First-principles data

adsorbed BH₃ on Ru(0001) with preadsorbed B at 23.6 atoms/nm² (surface cell area 1.02 nm²) was studied in r2SCAN+rVV10//rev-vdW-DF2 (remark: the same calculation in rev-vdW-DF2 missed its lab check on clean surfaces; the surface itself rearranges; the layer rearranges into a lower form than its reference; the search may have missed a lower arrangement of the layer), where its adsorbate binding energy (negative = attractive) equals -2.05 eV and its ΔE_ads relative to the clean surface (positive = weaker adsorption) equals 1.29 eV.
Within ωB97M-V//r2SCAN+rVV10, RuO₄ on clean β-Si₃N₄(0001) (molecular adsorbate, areal density 0.67 nm⁻²) (remark: not checked against measurements; not fully relaxed; the surface is metastable, as it has a lower form) is found to have an electronic adsorption energy ΔE_ads, exothermic negative of -7.17 eV.